Calculated properties

According to HSE06, elpasolite Rb₂NaYF₆ (space group Fm3̄m) has a calculated VBM–CBM gap of 8.84 eV.